Simulation summary

We ran PET-OMAD-S+D3(BJ) (machine-learned potential) on ordered In0.5Ga0.5Se (P-6m2, No. 187) (under biaxial strain of +1.6% in the (0001) plane) and found that its strain energy E_s is 3.736 meV atom⁻¹ and its avg. in-plane stress (+ = tension) is 1.461 GPa. We ran PET-MAD-S 1.6 (machine-learned potential) on ScTi3C4 (Cmmm, No. 65) (under biaxial strain of -3% in the (010) plane) and found that its strain energy E_s is 33.92 meV atom⁻¹ and its avg. in-plane stress (+ = tension) is -18.23 GPa. When tetradymite-type Sb2SeTe2 (+3% equibiaxial strain in (0001), other strain components zero) is calculated with r2SCAN+rVV10, the strain energy E_s is 16.52 meV atom⁻¹ and the avg. in-plane stress (+ = tension) is 2.726 GPa. We ran GFN1-xTB (tight binding) on SnSi2Ge3 (P3m1) (+1% biaxial strain in the (0001) plane) and found that its strain energy E_s is 1.885 meV atom⁻¹ and its avg. in-plane stress (+ = tension) is 1.257 GPa. When wurtzite aluminum antimonide (under biaxial strain of -2.4% in the (11-20) plane) is calculated with PBE, the strain energy E_s is 11.43 meV atom⁻¹ and the avg. in-plane stress (+ = tension) is -2.512 GPa. When zirconium diphosphide (ZrP2) (Pnma, No. 62) ([010] axis strained uniaxially by -0.5%) is calculated with MACE-MPA-0 (machine-learned potential), the strain energy E_s is 0.264 meV atom⁻¹ and the σ (uniaxial, tension positive) is -1.039 GPa. When indium nitride (InN) (+1% equibiaxial strain in (11-20), other strain components zero) is calculated with SevenNet-l3i5+D3(BJ) (machine-learned potential), the strain energy E_s is 2.881 meV atom⁻¹ and the avg. in-plane stress (+ = tension) is 2.866 GPa. When a sheet of SnGePCl (+2.25% biaxial strain in its plane) is calculated with PBEsol, the strain energy E_s is 4.147 meV atom⁻¹ and the mean in-plane 2D stress (positive = tensile) is 1.454 N/m.